DFT results

Within PET-OMat-S (machine-learned potential), D022 VPt3 (I4/mmm) (-0.75% [110] uniaxial strain) is found to have a frequency of the lowest Γ-point optical mode (negative values denote imaginary frequencies) of 100.6 cm-1.
Co5Al4Ge (P4/mmm) (+1% [001] uniaxial strain) was studied in PBEsol+DMFT, where its largest paramagnetic-state d-shell local moment at long times equals 0.308 μ_B, its largest equal-time local magnetic moment of any d shell equals 1.347 μ_B and its effective mass enhancement equals 1.514.
Within PBEsol+D3, LaHI2 (R3m) is found to have a mean atomic volume of 28.1 Å3/atom.
Within GGA-PBEsol, Y3AsSe2 (C2/m) is found to have a density of states within about 0.4 eV of the Fermi energy of 0.401 states/eV per atom and a max. Γ phonon freq. (computed cell) of 219.8 cm-1.